DFT results

GaAl2BN4 [Pmm2]; GGA-PBEsol; volume 9.4 Å³/atom